Calculated properties

| crystal | space group | case | method | remark | result | expt. |
|---|---|---|---|---|---|---|
| SnSb<sub>3</sub>Te<sub>6</sub> | Cm | two-dimensional structure, 2L | r²SCAN+SOC | - | DOS near E<sub>F</sub> (about ±0.2 eV) 0.341 states/eV per atom | - |
| Hf<sub>2</sub>S(11-20) slab | P-3m1 | slab thickness = 8.5 Å | GGA-PBEsol | - | DOS near E<sub>F</sub> (about ±0.2 eV) 0.619 states/eV per atom | - |
| In | I4/mmm | - | r²SCAN | - | length of lattice vector a 3.214 Å; lattice parameter c 5.082 Å; calculated density 7.263 g/cm^3; average nearest-neighbour interatomic distance 3.214 Å; mean nearest-neighbour (NN) distance of indium for a coordination number of 12 3.344 Å | a = 4.598 Å (tetragonal, 298 K, face-centred cell), density 7.29 g/cm³ (face-centred tetragonal, 293 K, X-ray diffraction) |
| PtPdSn4 | P4/mmm | Au substituting for Pt, 1 in 4 | GGA-PBEsol | - | DOS near E<sub>F</sub> (about ±0.4 eV) 0.398 states/eV per atom | - |
| Sc<sub>2</sub>Cu<sub>2</sub>Zn<sub>3</sub>(100) slab | C2/m | slab thickness = 8.3 Å | r²SCAN | - | work function Φ 3.4 eV | - |
| SrCaCu<sub>4</sub>Al<sub>6</sub> | P6/mmm | - | GGA-PBEsol | - | volume 17 A^3/atom | - |
| In2SeS | P63mc | sheet, 1 layer | HISS | - | average electron effective mass 0.23 m0 | - |
| HfMn4Ga | F-43m | neutral Ga-on-Hf antisite, 24-atom cell | GGA-PBEsol | - | DOS near E<sub>F</sub> (about ±0.4 eV) 1.254 states/eV per atom; spin polarization P close to the Fermi level 18.42 %; total magnetization of the cell 5.986 μ_B; highest spin magnetic moment among all atomic sites 0.804 μ_B | - |
| Zr<sub>2</sub>Si | I4/mmm | - | GGA-PBEsol | - | heat of formation -0.8 eV/atom | Zr2Si (I4/mcm): formation enthalpy -210 kJ/mol (298 K) |
| Mg<sub>3</sub>Hg<sub>2</sub>Se<sub>5</sub> | I-4m2 | Sb<sub>Se</sub> (next to 4 Hg), sublattice concentration 1/25 | r²SCAN | - | ΔE<sub>sub</sub> 1.6 eV | - |
| K3Ag3Os3I2Cl16 | P1 | far pair | HSE06 | doubtful: it includes the strain energy of another functional's geometry | pair binding energy (negative = bound) -0.008 eV | - |
| RhInBi | F-43m | Ir<sub>Rh</sub>, sublattice concentration 1/8 | r²SCAN | - | DOS near E<sub>F</sub> (about ±0.4 eV) 0.423 states/eV per atom | - |
| MgY<sub>3</sub>N | - | (10-10)-cut slab, around 8 Å thick, {211} surface in the parent cubic setting | HSE06 | doubtful: this k-mesh is coarse for a metal | work function Φ 2.8 eV | - |
| chalcopyrite ZnSiP<sub>2</sub> | - | - | LDA | - | heat of formation -0.3 eV/atom | formation enthalpy -123.9 kJ/mol, or -0.321 eV/atom |
| SrLaAgSe<sub>3</sub>(001) slab | P2<sub>1</sub>/m | slab thickness = 9.7 Å | r²SCAN | - | electron affinity 3.3 eV | - |
| In<sub>2</sub>Ga<sub>4</sub>Te<sub>5</sub>Se | - | V<sub>Te</sub><sup>0</sup> (site 5 of 5) in a sheet, 36-site supercell | HSEsol | - | theoretical maximum bandgap in the neighbourhood of the Fermi energy 1.865 eV; theoretical energy gap between occupied and unoccupied states 1.865 eV | - |